DFT results

HSE06 predicts that Ag incorporated on the Zn sublattice neighboring Al incorporated on the Zn sublattice in O1 Zn1 has a transition level ε(+/0) measured from the VBM of 0.72 eV and a donor ionization energy (+/0) of 1.81 eV.
r2SCAN predicts that the C3 N3 Ru1 Sr3(10-10) surface in P6_3/m, hexagonal (N-terminated, with Sr beneath) has a half the trace of the surface stress tensor (tensile positive) of -0.1 N/m.